TiSi2 (Fddd), Au on Ti's site / r2SCAN (remark: not checked against measurements) / E_sol(Au), μ_Au = E_bulk(Au), μ_Ti = E_bulk(Ti) 3.23 eV
alpha-Al₂O₃ (R3̄c), hydrogen–oxygen complex (Hᵢ–Oᵢ), charge +1, C1 symmetry, atom: the defect's H, with 1 O as neighbours / r2SCAN / d(H···O) to the closest acceptor that O–H points towards 1.35 Å / O···O distance to the nearest acceptor that the O–H bond points toward 2.38 Å / donor–hydrogen–acceptor angle for O–H and the nearest acceptor it faces (O) 168 °
clean (110) facet of W, reaction [C4H12NSi]* + MoCp2H2 → H* + [C4H12NSi]MoH(C5H5)2* (MoCp2H2 = bis(cyclopentadienyl)dihydridomolybdenum) at a full inhibitor layer of bis(dimethylamino)dimethylsilane (bound by SiMe2(NMe2)2 → SiC4H12N* + C2H6N*; 1.3 per nm²), surface cell area 1.48 nm² / r²SCAN+rVV10 (remark: not checked against measurements; from a constrained structure, not a true saddle) / TS energy relative to separated reactants 1.86 eV / ΔE‡ (from the adsorbed state) 2.55 eV
gaseous SnH2F2 / PBE0-D3(BJ) / molecular dipole 3.46 D / HOMO eigenvalue -9.89 eV / calculated E_LUMO − E_HOMO 8.82 eV / zero-point vibrational correction 45.9 kJ/mol / entropy at 298 K and standard pressure 292 J/(mol K) / harmonic wavenumber of the most intense infrared absorption 620 cm-1
bare Ru(0001), H2O adsorbed on a full inhibitor layer of butanethiol (bound by BuSH → C4H9S* + ½ H2; 5.7 per nm²), 1.57 nm² cell / r²SCAN+rVV10 (remark: this method missed its lab check on layers' densities and losses) / non-dissociative adsorption energy (negative if bound) -0.24 eV
monoclinic Ni₃Ta, crystal structure from r²SCAN, cell edges a, b, c in order of increasing length / r²SCAN+SOC / product of bulk resistivity and electron mean free path ρ0λ (constant λ, conductivity averaged over directions) 21.7 ×10⁻¹⁶ Ω m²
cubic diamond (C), lithium in an interstitial position (Liᵢ), charge state +1 / PBEsol (remark: from a small supercell, whose images affect the defect strongly) / distance between Li and its 4 nearest C neighbours 1.62 Å / Li–C bond-stretching stiffness for each of the 4 C atoms closest to Li 16.2 eV/Å² / lithium–carbon separation for the 5th to 10th closest neighbouring carbon atoms 1.83 Å / radial spring constant between lithium and the 5th to 10th closest carbon atoms 6.7 eV/Å²
clean Si(001)-(2×1) with one As atom in the nearest equivalent top-layer site not bonded to the reaction site, reaction SiH4(g) → SiH3* + H* (dissociative adsorption) at the two atoms of one dimer (bare Si and bare Si), 2.36 nm² supercell / transition-state theory on HSE06-D3(BJ)//r²SCAN+rVV10 (remark: r2SCAN+rVV10 missed its lab check on barriers) / log10 of the reaction rate per free site in s⁻¹ from the gas at 1 Torr and 400 °C 4.0 / log10 of the reaction rate per free site in s⁻¹ from the gas at 1 Torr and 600 °C 3.8 / log10 of the reaction rate per free site in s⁻¹ from the gas at 1 Torr and 800 °C 3.7 / log10 of the reaction rate per free site in s⁻¹ from the gas at 1 Torr and 1000 °C 3.7 / lg(k/s⁻¹), adsorbed state → TS, at 400 °C 9.6 / lg(k/s⁻¹), adsorbed state → TS, at 600 °C 10.2
amorphous InGaZnO₄ bearing 6.9 OH groups per square nanometer, surface Zn atom (bonded to 4 O; 1.1 Å below the adsorbate-free surface's top heavy atom) beside intact adsorbed MoF6, at a coverage of 0.86/nm² / r²SCAN on r²SCAN+rVV10 geometries (remark: one small patch, and a learned potential made the glass; the surface is metastable, as it has a lower form; at best metastable, as a reacted form is lower; a bond of the surface opens) / ground-state QTAIM charge of Zn 1.33 e / QTAIM charge of Zn in the presence of the core hole, including the hole's charge 1.93 e
YAG (Al₅O₁₂Y₃), substitutional ruthenium on the yttrium site (Ru_{Y}) / DD-RSH-CAM (remark: less sure for a partly filled d or f shell; the host's gap may be too wide) / transition level ε(+2/+1) measured from the VBM 1.62 eV / transition level ε(+2/+1) measured down from the CBM 6.47 eV / transition level ε(+1/0) measured from the VBM 3.14 eV / transition level ε(+1/0) measured down from the CBM 4.95 eV / transition level ε(0/−1) measured from the VBM 4.22 eV / transition level ε(0/−1) measured down from the CBM 3.87 eV
breaking of the Si–C bond in Si(OH)₂F-CH₂SiH₃ (model cluster for SiC or SiCO) by aqueous HF, adduct-free direct pathway, 1 M etchant, 3 added explicit waters / PBE0-D3(BJ)/SMD//B3LYP-D4 (remark: this method missed its lab check) / Gibbs free energy of the reactant complex relative to the separated reactants at 25 °C 14.4 kJ/mol / Gibbs energy of the transition state relative to the separated reactants (Si-F forms, Si-C breaks and 3 H transfers, 25 °C) 155.4 kJ/mol / free energy of the product complex with respect to the isolated reactants at 25 °C -66.3 kJ/mol
bare Cu(111), surface Cu atom (bonded to 9 Cu, and to Cl of the adsorbate; level with the adsorbate-free surface's top heavy atom; one of 3 alike) beside reacted SiMe2Cl2 (split into C2H6ClSi (on Cu) and Cl (on Cu)), coverage 1.14 per nm² / r²SCAN+rVV10 (remark: other products may be lower) / shortest Cu–Cu bond 2.48 Å / longest Cu–Cu bond length 2.58 Å / d(Cu–Cl_ads) 2.39 Å
Gd,Ce-codoped t-HfO₂ (P42/nmc) with 6.25% Gd and 3.12% Ce on the cation sublattice and 1.56% of O sites vacant for charge compensation, relaxed lattice parameters and positions (zero stress), one Hf₂₉Gd₂CeO₆₃ SQS, no configurational averaging / r²SCAN+rVV10 (remark: not checked against measurements) / shortest edge length of the pseudo-cubic unit cell 5.094 Å / intermediate edge length of the pseudocubic cell 5.102 Å / longest pseudocubic lattice parameter 5.168 Å
the reaction RuO(OH)* + H* → RuO* + H2O* on Ru/Si-terminated CsCl-type RuSi(110) / harmonic transition-state theory on r²SCAN+rVV10//rev-vdW-DF2 (remark: the same calculation in rev-vdW-DF2 missed its lab check on barriers; the saddle is only one stage's, and another may be higher; the barrier may be too low, as DFT didn't follow the whole path; DFT didn't follow the whole path) / log₁₀(k1/s⁻¹), forward step, per site with θ = 1 for each adsorbed reactant, T = 200 °C -2.3 / log₁₀(k1/s⁻¹), forward step, per site with θ = 1 for each adsorbed reactant, T = 300 °C 0.6 / log₁₀(k1/s⁻¹), forward step, per site with θ = 1 for each adsorbed reactant, T = 400 °C 2.5 / base-10 logarithm of the per-site reverse rate constant in s⁻¹ at 300 °C and unit coverages 5.4
B₂H₆ adsorbed on an amorphous Si₃N₄ surface carrying 4.3 NH₂ and 4.3 NH groups per nm², coverage 0.86 per nm², reacted: 1 of its B on 1 N, rearranged, and in the adsorbate 1 B-H bond opened / HSE06-D3//r²SCAN+rVV10 (remark: not checked against measurements; one small patch, and a learned potential made the glass; the surface is metastable, as it has a lower form; other products may be lower) / reactive adsorption energy relative to the gas-phase molecule (negative = exothermic) -1.09 eV
(CH3)3CNH adsorbed on Mo(111) / r²SCAN+rVV10//rev-vdW-DF2 (remark: the same calculation in rev-vdW-DF2 missed its lab check) / E_f [CH₄(g)/NH₃(g)/H₂(g) reference] 1.11 eV